Simulation summary

At the HSE06 level, YHfNO2 in I212121 shows a theoretical smallest direct gap of 4.249 eV. As measured, unstrained As2Se3 (phase not stated) has a smallest direct gap of 2.0 eV (single crystal, 300 K, optical absorption). At the rev-vdW-DF2 level, As2Se3 in P-3m1 (+2.4% biaxial strain in the (0001) plane) shows a theoretical smallest direct gap of 0.241 eV. According to HSE06, Na2BrI in #166 has a theoretical smallest direct gap of 4.341 eV. At the EV93 level, InGa2Al3Sb6 in #156 (+2% biaxial strain in the (11-20) plane, other dimensions held) shows a theoretical smallest direct gap of 0.183 eV.